Computed values

Compound  Case  Theory  Remark  Δ(E_vac − E_VBM) relative to the bare film (bulk VBM, mean of the two faces) [eV]
a free-standing (010) film of 6 cation layers cut from polar orthorhombic (Pca21) HfO2  polar axis c, with 2 × (O replaced by NH) on each face per 26 Å² cell  one-shot HSE06 on r2SCAN+rVV10 orbitals and geometries  not checked against measurements; the bare film is only metastable; sensitive to the arrangement of H  -1.62